1. Al2PBi in R-3m, #166, under biaxial strain of -1.2% in the (0001) plane: DFT (PBEsol) density of states at the Fermi level 0.404 states/eV per atom, mean Fermi velocity 10.35 10⁵ m/s, energy relative to the unstrained cell 2.166 meV/atom, mean in-plane stress, positive in tension -1.420 GPa
2. rutile GeO2 in P4_2/mnm, #136, under biaxial strain of -3% in the (001) plane: LAK calculated band gap 2.8 eV; vs lab value: unstrained GeO2 (rutile, P42/mnm): band gap 4.68 eV
3. TeO2 in P4_2/mnm, #136: DFT (PBE) density of states within about 0.2 eV of the Fermi level 0.044 states/eV per atom, energy relative to the P41212 structure 123.7 meV/atom
4. Ti3CrMo2N6 in P-6, #174, under biaxial strain of -0.75% in the (0001) plane: DFT (PBEsol) strain normal to the (0001) plane 0.373 %